Calculated properties

Task: estimate the LDA result for Hf₂VN₃ in #71.
Answer: density of states within about 0.2 eV of the Fermi energy 0.545 states/eV per atom and largest on-site spin moment 0.000 μB

Q: What does r2SCAN+D4 give for CuZnAs in P63mc?
A: The density of states within about 0.2 eV of the Fermi energy is 0.053 states/eV per atom.

Task: estimate the OFR2 result for HfPtAg in I4mm.
Answer: density of states within about 0.2 eV of the Fermi energy 0.333 states/eV per atom and ⟨vF⟩ 5.819 10⁵ m/s

Q: What does r2SCAN give for YNiB₂ in #38 (+1.5% uniaxial strain along [100])?
A: The density of states within about 0.2 eV of the Fermi energy is 0.556 states/eV per atom, the ⟨vF⟩ is 2.842 10⁵ m/s, the elastic strain energy is 1.676 meV per atom and the σ (uniaxial, tension positive) is 2.500 GPa.

Q: What does LDA give for MgRh₂In in #225?
A: The density of states within about 0.2 eV of the Fermi energy is 0.329 states/eV per atom and the ⟨vF⟩ is 6.942 10⁵ m/s.

Task: estimate the LDA result for Ta3W2Ti in P4/mmm.
Answer: density of states within about 0.2 eV of the Fermi energy 1.165 states/eV per atom

Task: estimate the PBEsol result for Sr₂Au₃Pb in #166.
Answer: density of states within about 0.2 eV of the Fermi energy 0.441 states/eV per atom, GH 23.51 GPa, Hill-averaged Young's modulus 63.12 GPa, second-order elastic constant C11 97.33 GPa, second-order elastic constant C12 45.55 GPa and second-order elastic constant C13 54.53 GPa

Task: estimate the optB88-vdW result for BaPd₂Sn₂ in #12 (+1.6% uniaxial strain along [100]).
Answer: density of states within about 0.2 eV of the Fermi energy 0.540 states/eV per atom

Task: estimate the LDA result for Ti2N in P-3m1 (+1.2% shear strain between [11-20] and [1-100]).
Answer: density of states within about 0.2 eV of the Fermi energy 1.048 states/eV per atom, ⟨vF⟩ 2.181 10⁵ m/s, elastic strain energy 0.816 meV per atom and shear component of the stress tensor 1.919 GPa

Q: What does HSE06 give for TiWPtAl₃ in #38?
A: The density of states within about 0.2 eV of the Fermi energy is 0.212 states/eV per atom.

Q: What does r2SCAN give for YTiN2 in R-3m?
A: The density of states within about 0.2 eV of the Fermi energy is 0.324 states/eV per atom, the ⟨vF⟩ is 5.828 10⁵ m/s, the polarization-averaged intraband plasma energy is 5.306 eV, the basal-plane Drude plasma energy ħω_p is 5.127 eV, the unscreened plasma frequency along c is 5.647 eV and the orientationally averaged ρλ figure of merit is 11.26 10⁻¹⁶ Ω m².

Task: estimate the r2SCAN result for Pd₃In₂ in #139 (on the lattice of Pd3Al2).
Answer: density of states within about 0.2 eV of the Fermi energy 0.297 states/eV per atom

Q: What does HISS give for TiP in #225 (on the lattice of AlP)?
A: The density of states within about 0.2 eV of the Fermi energy is 0.518 states/eV per atom and the ⟨vF⟩ is 6.806 10⁵ m/s.

Q: What does LDA give for HfSnSe3Te in P3m1?
A: The density of states within about 0.2 eV of the Fermi energy is 0.129 states/eV per atom.

Task: estimate the HSE03 result for PdMg₅ in #189.
Answer: density of states within about 0.2 eV of the Fermi energy 0.336 states/eV per atom

Q: What does LDA give for Cu₃AlS₄ in #121 (+0.75% uniaxial strain along [001])?
A: The density of states within about 0.2 eV of the Fermi energy is 0.682 states/eV per atom.

Q: What does HSE06 give for Sc₂Cd in #63?
A: The density of states within about 0.2 eV of the Fermi energy is 0.756 states/eV per atom.

Task: estimate the r2SCAN+SOC result for TiZrMo2Si2 in I4mm.
Answer: density of states within about 0.2 eV of the Fermi energy 0.535 states/eV per atom

Task: estimate the LDA (VWN) result for cubic perovskite BaMoO₃ (+1% uniaxial strain along [001], other dimensions held).
Answer: density of states within about 0.2 eV of the Fermi energy 0.386 states/eV per atom

Q: What does HSE12s give for LaPtGe₃ in #107 (-1.5% uniaxial strain along [001])?
A: The density of states within about 0.2 eV of the Fermi energy is 0.214 states/eV per atom, the elastic strain energy is 2.014 meV per atom and the σ (uniaxial, tension positive) is -2.104 GPa.

Task: estimate the r2SCAN result for Os3As2 in P-3m1.
Answer: density of states within about 0.2 eV of the Fermi energy 0.667 states/eV per atom, GH 73.72 GPa, Hill-averaged Young's modulus 200.6 GPa, second-order elastic constant C11 373.2 GPa, second-order elastic constant C12 232.1 GPa and second-order elastic constant C13 182.0 GPa

Task: estimate the SCAN result for Sn₃Si₂ in #44.
Answer: density of states within about 0.2 eV of the Fermi energy 0.040 states/eV per atom

Task: estimate the vdW-DF-cx result for Sc2HfAu in P4/mmm.
Answer: density of states within about 0.2 eV of the Fermi energy 1.105 states/eV per atom and ⟨vF⟩ 2.790 10⁵ m/s

Task: estimate the HSE06 result for TaWSe₂Te₂ in #156 (+1% biaxial strain in the (0001) plane, other dimensions held).
Answer: density of states within about 0.2 eV of the Fermi energy 0.388 states/eV per atom